Computed values

Within r2SCAN, the 24 In atoms in low-density a-InGaZnO4 (ρ = 5.53 g/cm³) (defect-free, melt-quenched sample 1) (remark: not checked against measurements; a learned potential made the glass) is found to have a standard deviation over atoms of the initial-state In 1s shift of 0.29 eV, a lowest initial-state In 1s binding-energy shift (relative to their mean) of -0.53 eV and a highest initial-state In 1s binding-energy shift (relative to their mean) of 0.89 eV.